Relaxed structures from a DFT study of interstitial Li at the Lomer edge dislocation in C (Fd-3m)

They can include metastable forms and reference structures, such as a clean host or a free molecule. Learned potentials proposed many of the starting structures, and made any amorphous part.

The defect in the dipole's cell (C560Li, charge +1), relaxed in r2SCAN:
561
Lattice="12.608 -12.6352 -1.2587 12.6073 12.6352 1.2585 0 0 10.0687" pbc="T T T"
C 12.611 -11.271 -0.001
C 13.982 -10.378 -0.001
C 11.475 -10.331 -0.001
C 12.909 -7.665 -0.001
C 15.445 -7.689 -0.001
C 7.975 -7.565 -0.001
C 10.436 -7.629 -0.001
C 11.687 -6.756 -0.001
C 14.189 -6.771 -0.001
C 16.751 -6.784 -0.001
C 6.722 -6.732 -0.001
C 9.223 -6.738 -0.001
C 5.481 -4.229 -0.001
C 7.962 -4.229 -0.001
C 10.397 -4.131 -0.001
C 12.862 -4.07 -0.001
C 15.405 -4.036 -0.002
C 18.01 -3.985 -0.003
C 20.649 -3.985 -0.003
C 6.722 -3.432 -0.001
C 4.31 -3.303 -0.001
C 9.133 -3.303 -0.001
C 11.555 -3.189 -0.001
C 14.057 -3.148 -0.001
C 16.638 -3.093 -0.004
C 22.021 -3.093 -0.004
C 19.329 -3.03 -0.007
C 5.922 -0.847 -0.001
C 7.521 -0.847 -0.001
C 0.986 -0.471 -0.001
C 3.497 -0.545 -0.001
C 9.946 -0.545 -0.001
C 12.457 -0.471 -0.001
C 14.985 -0.422 -0.002
C 23.674 -0.422 -0.002
C 17.564 -0.303 -0.013
C 21.094 -0.303 -0.013
C 12.473 -12.158 1.259
C 14.066 -9.484 1.258
C 11.562 -9.439 1.259
C 12.868 -8.561 1.258
C 15.413 -8.601 1.258
C 10.402 -8.498 1.259
C 6.722 -5.898 1.258
C 9.223 -5.892 1.258
C 11.685 -5.874 1.258
C 14.188 -5.863 1.258
C 16.749 -5.857 1.258
C 19.329 -5.854 1.258
C 5.469 -5.065 1.258
C 7.975 -5.065 1.258
C 10.434 -5.001 1.258
C 12.906 -4.966 1.258
C 15.442 -4.948 1.258
C 18.03 -4.914 1.258
C 6.722 -2.624 1.258
C 4.377 -2.437 1.258
C 9.066 -2.437 1.258
C 11.462 -2.297 1.258
C 13.965 -2.253 1.258
C 16.545 -2.192 1.258
C 19.33 -2.182 1.258
C 22.114 -2.193 1.258
C 5.636 -1.674 1.258
C 7.807 -1.674 1.258
C 3.316 -1.433 1.258
C 10.127 -1.432 1.258
C 12.597 -1.358 1.258
C 15.117 -1.307 1.258
C 23.542 -1.307 1.258
C 17.671 -1.187 1.258
C 20.987 -1.188 1.258
Li 19.33 -0.299 1.258
C 5.168 1.189 1.258
C 8.275 1.189 1.258
C 2.535 1.311 1.258
C 10.908 1.311 1.258
C 13.44 1.364 1.258
C 15.911 1.443 1.258
C 22.747 1.443 1.258
C 18.235 1.693 1.258
C 20.423 1.693 1.258
C 6.721 2.074 1.258
C 3.976 2.185 1.258
C 9.467 2.185 1.258
C 12.069 2.257 1.258
C 14.576 2.305 1.258
C 16.973 2.449 1.258
C 21.685 2.449 1.258
C 19.329 2.634 1.258
C 5.426 4.903 1.258
C 8.017 4.903 1.258
C 10.606 4.946 1.258
C 13.142 4.97 1.258
C 15.614 5.007 1.258
C 18.075 5.07 1.258
C 6.721 5.844 1.257
C 9.3 5.851 1.257
C 11.862 5.864 1.258
C 14.364 5.879 1.258
C 16.827 5.897 1.258
C 15.654 8.504 1.258
C 10.645 8.599 1.257
C 13.188 8.565 1.257
C 14.496 9.446 1.258
C 11.993 9.487 1.257
C 12.61 -11.271 2.517
C 13.982 -10.379 2.517
C 11.474 -10.332 2.518
C 12.909 -7.665 2.517
C 15.445 -7.689 2.517
C 7.976 -7.565 2.517
C 10.436 -7.629 2.517
C 11.687 -6.756 2.517
C 14.189 -6.771 2.517
C 16.751 -6.784 2.517
C 6.722 -6.732 2.517
C 9.223 -6.738 2.517
C 5.481 -4.229 2.517
C 7.962 -4.229 2.517
C 10.397 -4.131 2.517
C 12.862 -4.07 2.517
C 15.405 -4.036 2.518
C 18.01 -3.985 2.519
C 20.649 -3.985 2.519
C 6.722 -3.432 2.517
C 4.31 -3.303 2.517
C 9.133 -3.303 2.517
C 11.555 -3.189 2.517
C 14.057 -3.148 2.517
C 16.638 -3.093 2.52
C 22.021 -3.093 2.52
C 19.329 -3.03 2.523
C 5.922 -0.847 2.517
C 7.521 -0.847 2.517
C 0.986 -0.471 2.517
C 3.497 -0.545 2.517
C 9.946 -0.545 2.517
C 12.457 -0.471 2.517
C 14.985 -0.422 2.518
C 23.674 -0.422 2.518
C 17.564 -0.303 2.529
C 21.094 -0.303 2.529
C 5 0.312 2.517
C 8.443 0.312 2.517
C 2.394 0.427 2.517
C 11.048 0.427 2.517
C 13.578 0.478 2.517
C 16.08 0.558 2.519
C 22.578 0.558 2.519
C 18.499 0.871 2.535
C 20.16 0.871 2.535
C 6.721 2.998 2.517
C 4.042 3.089 2.517
C 9.401 3.089 2.517
C 11.985 3.151 2.517
C 14.489 3.196 2.517
C 16.913 3.311 2.518
C 21.745 3.311 2.518
C 19.329 3.439 2.519
C 5.409 3.97 2.517
C 8.034 3.97 2.517
C 10.638 4.034 2.517
C 13.183 4.074 2.517
C 15.649 4.138 2.517
C 18.087 4.236 2.517
C 20.571 4.236 2.517
C 16.828 6.744 2.517
C 9.302 6.778 2.517
C 11.863 6.772 2.517
C 14.366 6.761 2.517
C 15.616 7.634 2.517
C 8.02 7.721 2.516
C 10.609 7.687 2.517
C 13.145 7.669 2.517
C 14.588 10.338 2.516
C 12.086 10.382 2.516
C 13.454 11.277 2.516
C 12.469 -12.159 3.776
C 14.066 -9.484 3.775
C 11.561 -9.44 3.776
C 12.868 -8.561 3.775
C 15.413 -8.601 3.775
C 10.401 -8.499 3.776
C 6.722 -5.898 3.775
C 9.223 -5.892 3.775
C 11.685 -5.874 3.775
C 14.188 -5.863 3.776
C 16.75 -5.856 3.776
C 19.329 -5.851 3.776
C 5.469 -5.064 3.775
C 7.975 -5.064 3.775
C 10.434 -5.001 3.775
C 12.906 -4.966 3.775
C 15.442 -4.948 3.776
C 18.031 -4.911 3.777
C 6.722 -2.624 3.775
C 4.377 -2.437 3.775
C 9.066 -2.437 3.775
C 11.465 -2.297 3.775
C 13.973 -2.253 3.776
C 16.573 -2.186 3.777
C 22.086 -2.186 3.777
C 19.33 -2.08 3.769
C 5.636 -1.674 3.775
C 7.807 -1.674 3.775
C 3.315 -1.433 3.775
C 10.128 -1.432 3.775
C 12.6 -1.358 3.776
C 15.131 -1.307 3.776
C 23.528 -1.307 3.776
C 17.758 -1.188 3.778
C 20.9 -1.189 3.778
C 5.168 1.189 3.775
C 8.275 1.189 3.775
C 2.535 1.311 3.775
C 10.908 1.311 3.775
C 13.441 1.364 3.776
C 15.913 1.441 3.778
C 22.746 1.441 3.778
C 18.239 1.684 3.785
C 20.42 1.684 3.785
C 6.721 2.074 3.775
C 3.975 2.185 3.775
C 9.467 2.185 3.775
C 12.069 2.257 3.775
C 14.577 2.303 3.776
C 16.977 2.445 3.778
C 21.681 2.445 3.778
C 19.329 2.631 3.778
C 5.426 4.903 3.775
C 8.017 4.903 3.775
C 10.606 4.946 3.775
C 13.142 4.97 3.775
C 15.614 5.007 3.776
C 18.075 5.07 3.776
C 6.721 5.844 3.776
C 9.3 5.851 3.776
C 11.862 5.864 3.775
C 14.364 5.879 3.775
C 16.827 5.897 3.775
C 15.654 8.504 3.775
C 10.645 8.599 3.776
C 13.188 8.565 3.776
C 14.496 9.446 3.775
C 11.993 9.487 3.776
C 12.609 -11.272 5.034
C 13.981 -10.379 5.034
C 11.472 -10.333 5.034
C 12.909 -7.665 5.034
C 15.445 -7.688 5.034
C 7.976 -7.565 5.034
C 10.436 -7.629 5.034
C 11.687 -6.757 5.034
C 14.189 -6.771 5.034
C 16.751 -6.783 5.034
C 6.722 -6.732 5.034
C 9.223 -6.738 5.034
C 5.481 -4.229 5.034
C 7.962 -4.229 5.034
C 10.398 -4.131 5.034
C 12.864 -4.07 5.034
C 15.409 -4.034 5.034
C 18.015 -3.972 5.033
C 20.644 -3.972 5.033
C 6.722 -3.432 5.034
C 4.31 -3.303 5.034
C 9.133 -3.303 5.034
C 11.556 -3.189 5.034
C 14.061 -3.148 5.034
C 16.645 -3.09 5.035
C 22.014 -3.09 5.035
C 19.329 -2.999 5.033
C 5.922 -0.847 5.034
C 7.521 -0.847 5.034
C 0.983 -0.471 5.034
C 3.496 -0.545 5.034
C 9.947 -0.545 5.034
C 12.46 -0.472 5.034
C 14.993 -0.423 5.034
C 23.666 -0.423 5.034
C 17.601 -0.31 5.036
C 21.058 -0.31 5.036
C 5 0.312 5.034
C 8.443 0.312 5.034
C 2.394 0.427 5.034
C 11.049 0.427 5.034
C 13.582 0.477 5.034
C 16.094 0.55 5.035
C 22.564 0.55 5.035
C 18.528 0.848 5.036
C 20.131 0.848 5.036
C 6.721 2.998 5.034
C 4.042 3.089 5.034
C 9.401 3.089 5.034
C 11.985 3.151 5.034
C 14.49 3.195 5.034
C 16.914 3.309 5.035
C 21.744 3.309 5.035
C 19.329 3.438 5.036
C 5.409 3.97 5.034
C 8.034 3.97 5.034
C 10.638 4.034 5.034
C 13.183 4.074 5.034
C 15.65 4.136 5.034
C 18.087 4.235 5.034
C 20.571 4.235 5.034
C 16.828 6.744 5.034
C 9.301 6.779 5.035
C 11.863 6.772 5.034
C 14.365 6.761 5.034
C 15.616 7.634 5.034
C 8.02 7.724 5.036
C 10.608 7.687 5.035
C 13.145 7.669 5.034
C 14.586 10.338 5.034
C 12.078 10.382 5.034
C 13.45 11.277 5.034
C 12.469 -12.159 6.292
C 14.066 -9.484 6.292
C 11.561 -9.44 6.291
C 12.868 -8.562 6.292
C 15.412 -8.601 6.292
C 10.401 -8.499 6.292
C 6.722 -5.898 6.292
C 9.223 -5.892 6.292
C 11.686 -5.874 6.292
C 14.188 -5.862 6.292
C 16.751 -5.853 6.292
C 19.329 -5.848 6.292
C 5.469 -5.064 6.292
C 7.975 -5.064 6.292
C 10.435 -5.001 6.292
C 12.907 -4.966 6.292
C 15.443 -4.946 6.292
C 18.034 -4.905 6.292
C 6.722 -2.624 6.292
C 4.376 -2.437 6.292
C 9.067 -2.437 6.292
C 11.466 -2.297 6.292
C 13.975 -2.253 6.292
C 16.578 -2.184 6.292
C 22.08 -2.184 6.292
C 19.33 -2.073 6.292
C 5.636 -1.674 6.292
C 7.807 -1.674 6.292
C 3.315 -1.433 6.292
C 10.128 -1.432 6.292
C 12.601 -1.359 6.292
C 15.135 -1.308 6.292
C 23.523 -1.308 6.292
C 17.77 -1.188 6.292
C 20.888 -1.189 6.292
C 5.168 1.189 6.292
C 8.275 1.189 6.292
C 2.534 1.311 6.292
C 10.909 1.311 6.292
C 13.442 1.363 6.292
C 15.917 1.438 6.292
C 22.742 1.438 6.292
C 18.242 1.677 6.292
C 20.417 1.678 6.292
C 6.721 2.074 6.292
C 3.975 2.185 6.292
C 9.467 2.185 6.292
C 12.07 2.256 6.292
C 14.579 2.302 6.292
C 16.981 2.441 6.292
C 21.678 2.441 6.292
C 19.329 2.627 6.292
C 5.426 4.904 6.293
C 8.017 4.904 6.293
C 10.606 4.947 6.293
C 13.142 4.97 6.292
C 15.614 5.006 6.292
C 18.075 5.07 6.292
C 6.721 5.846 6.293
C 9.299 5.852 6.293
C 11.861 5.864 6.293
C 14.364 5.879 6.292
C 16.827 5.897 6.292
C 15.653 8.504 6.292
C 10.642 8.601 6.293
C 13.187 8.565 6.292
C 14.494 9.446 6.292
C 11.99 9.487 6.293
C 12.61 -11.271 7.55
C 11.474 -10.332 7.55
C 7.976 -7.565 7.55
C 16.645 -3.09 7.55
C 22.014 -3.09 7.55
C 14.993 -0.423 7.55
C 23.666 -0.423 7.55
C 17.601 -0.31 7.549
C 21.058 -0.31 7.549
C 16.094 0.55 7.55
C 22.564 0.55 7.55
C 18.528 0.848 7.548
C 20.131 0.848 7.548
C 16.914 3.309 7.549
C 21.744 3.309 7.549
C 19.329 3.438 7.549
C 20.571 4.235 7.55
C 13.982 -10.379 7.55
C 12.909 -7.665 7.55
C 15.445 -7.688 7.55
C 10.436 -7.629 7.55
C 11.687 -6.757 7.55
C 14.189 -6.771 7.55
C 16.751 -6.783 7.55
C 6.722 -6.732 7.55
C 9.223 -6.738 7.55
C 5.481 -4.229 7.551
C 7.962 -4.229 7.551
C 10.398 -4.131 7.551
C 12.864 -4.07 7.55
C 15.409 -4.034 7.55
C 18.015 -3.972 7.551
C 20.644 -3.972 7.551
C 6.722 -3.432 7.551
C 4.31 -3.303 7.551
C 9.133 -3.303 7.551
C 11.556 -3.189 7.551
C 14.061 -3.148 7.55
C 19.329 -2.999 7.551
C 5.922 -0.847 7.551
C 7.521 -0.847 7.551
C 0.983 -0.471 7.551
C 3.496 -0.545 7.551
C 9.947 -0.545 7.551
C 12.46 -0.472 7.551
C 5 0.312 7.551
C 8.443 0.312 7.551
C 2.394 0.427 7.551
C 11.049 0.427 7.551
C 13.582 0.477 7.55
C 6.721 2.998 7.551
C 4.042 3.09 7.551
C 9.401 3.089 7.551
C 11.985 3.151 7.551
C 14.49 3.195 7.55
C 5.409 3.971 7.551
C 8.034 3.971 7.551
C 10.638 4.034 7.551
C 13.183 4.074 7.551
C 15.65 4.136 7.55
C 18.087 4.235 7.55
C 16.828 6.744 7.551
C 9.3 6.782 7.551
C 11.862 6.773 7.551
C 14.365 6.761 7.551
C 15.616 7.634 7.551
C 8.017 7.73 7.551
C 10.607 7.689 7.551
C 13.144 7.669 7.551
C 14.585 10.339 7.551
C 12.076 10.382 7.551
C 13.449 11.277 7.551
C 12.473 -12.158 8.809
C 14.066 -9.484 8.809
C 11.562 -9.44 8.809
C 12.868 -8.561 8.809
C 15.413 -8.601 8.809
C 10.402 -8.498 8.809
C 6.722 -5.898 8.809
C 9.223 -5.892 8.809
C 11.685 -5.874 8.809
C 14.188 -5.863 8.809
C 16.75 -5.856 8.808
C 19.329 -5.851 8.809
C 5.469 -5.065 8.809
C 7.975 -5.065 8.809
C 10.434 -5.001 8.809
C 12.906 -4.966 8.809
C 15.442 -4.948 8.808
C 18.031 -4.911 8.807
C 6.722 -2.624 8.809
C 4.377 -2.437 8.809
C 9.066 -2.437 8.809
C 11.464 -2.297 8.809
C 13.973 -2.253 8.809
C 16.573 -2.186 8.807
C 22.086 -2.186 8.807
C 19.33 -2.08 8.815
C 5.636 -1.674 8.809
C 7.807 -1.674 8.809
C 3.315 -1.433 8.809
C 10.128 -1.432 8.809
C 12.6 -1.359 8.809
C 15.131 -1.307 8.808
C 23.528 -1.307 8.808
C 17.758 -1.188 8.807
C 20.9 -1.189 8.807
C 5.168 1.189 8.809
C 8.275 1.189 8.809
C 2.535 1.311 8.809
C 10.908 1.311 8.809
C 13.441 1.364 8.809
C 15.913 1.441 8.806
C 22.746 1.441 8.806
C 18.239 1.684 8.799
C 20.42 1.684 8.799
C 6.721 2.074 8.809
C 3.975 2.185 8.809
C 9.467 2.185 8.809
C 12.069 2.257 8.809
C 14.577 2.303 8.808
C 16.977 2.445 8.806
C 21.681 2.445 8.806
C 19.329 2.631 8.806
C 5.426 4.904 8.809
C 8.017 4.904 8.809
C 10.606 4.947 8.809
C 13.142 4.97 8.809
C 15.614 5.006 8.809
C 18.075 5.07 8.809
C 6.721 5.846 8.809
C 9.299 5.852 8.809
C 11.862 5.864 8.809
C 14.364 5.879 8.809
C 16.827 5.897 8.809
C 15.653 8.504 8.809
C 10.642 8.601 8.809
C 13.187 8.565 8.809
C 14.494 9.446 8.809
C 11.99 9.487 8.809
C 18.499 0.871 10.049
C 20.16 0.871 10.05
C 5 0.312 10.068
C 8.443 0.312 10.068
C 2.394 0.427 10.068
C 11.048 0.427 10.068
C 13.578 0.478 10.067
C 16.08 0.558 10.065
C 22.578 0.558 10.065
C 6.721 2.998 10.068
C 4.042 3.089 10.068
C 9.401 3.089 10.068
C 11.985 3.151 10.068
C 14.489 3.196 10.067
C 16.913 3.311 10.066
C 21.745 3.311 10.066
C 19.329 3.439 10.066
C 5.409 3.97 10.068
C 8.034 3.97 10.068
C 10.638 4.034 10.068
C 13.183 4.074 10.068
C 15.649 4.138 10.067
C 18.087 4.236 10.067
C 20.571 4.236 10.067
C 16.828 6.744 10.068
C 9.301 6.779 10.067
C 11.863 6.772 10.067
C 14.366 6.761 10.068
C 15.616 7.634 10.068
C 8.02 7.724 10.066
C 10.608 7.687 10.067
C 13.145 7.669 10.068
C 14.586 10.338 10.068
C 12.078 10.382 10.067
C 13.45 11.277 10.068
